DFT results

crystal; space group; case; theory; defect formation energy [eV]
Hf2GeN; P6_3/mmc; neutral point defect V_N, N-rich; r2SCAN; 3.72